| formula | space group | case | method | remark | result |
|---|---|---|---|---|---|
| C₂V₅ | C2/c | - | r2SCAN meta-GGA | - | magnetization M 0.00 μB per atom |
| Ba₃Ir₂O₉ | P-6m2 | - | HSE06 hybrid DFT | the magnetic order is undecided | maximum local magnetic moment 1.06 μ_B; magnetic polarization J 0.00 T; min(E_non-FM) − EFM -35 meV per magnetic atom |
| Ca₂Y | P-3m1 | - | r2SCAN meta-GGA | - | formation energy 0.09 eV atom⁻¹ |
| P₂Ru₃STi₃ | P-6 | spin-orbit: if heavy | r2SCAN meta-GGA | - | logarithmic average phonon frequency ω_log in r2SCAN, including any spin-orbit correction 15.3 meV; defect-free London length λL calculated with r2SCAN, including the spin-orbit correction if any 130 nm; ξ0 (clean limit, r2SCAN + any SOC correction) 50 nm; spread of the SC gap Δ(k) over the FS (r2SCAN, incl. any SOC correction) 40 %; product λ⟨ω²⟩ of EPC constant and mean square phonon frequency in r2SCAN, with any SOC correction 281 meV² |
| FPbSSbSe | C2/m | - | r2SCAN+rVV10 | - | atomic volume 23.9 Å³ per atom |
| ZrRhAs | F-43m | - | r2SCAN meta-GGA | - | volumetric mass density 7.99 g/cm^3; energy above the convex hull of competing phases 11 meV/atom; energy of cohesion 5.81 eV atom⁻¹ |
| Pt5Si3 | C2/m | (100) surface | r2SCAN meta-GGA | - | surface energy σ 1.33 J/m² |
| AlGe₆Li | P-1 | (001) facet | r2SCAN+rVV10 | may be polar | surface energy σ 1.19 J/m² |
| BaCu₂O₄ | Cmmm | temperature: 300 | r2SCAN meta-GGA | - | phonon thermal conductivity κph in the direction where it is highest, from the Boltzmann equation with r2SCAN at 300 K 26.63 W/m-K; isotopically pure average lattice thermal conductivity at 300 K (r2SCAN, BTE) 12.45 W/m-K; four-phonon (4ph) share of scattering among the phonons responsible for heat transport at 300 K from the Peierls–Boltzmann equation in r2SCAN 9.9 %; cutoff MFP giving half of the total lattice thermal conductivity at 300 K by the BTE with the r2SCAN meta-GGA 13.9 nm; lattice thermal conductivity along the a axis at 300 K from the Boltzmann transport equation with r2SCAN 26.63 W/m-K; b-axis lattice thermal conductivity at 300 K from the Boltzmann transport equation with r2SCAN 4.25 W/m-K |
| kesterite copper magnesium tin selenide | - | - | r2SCAN meta-GGA | - | bulk elastic modulus 59 GPa |
| Cd₃Hg₃S₈Zn₂ | R3m | temperature: 300 | r2SCAN+rVV10 | - | lattice thermal conductivity along the c axis at 300 K (BTE, r2SCAN) 1.09 W/m-K |
| Co₃Fe₅ | Im-3m | - | r2SCAN meta-GGA | - | bulk elastic modulus 206 GPa |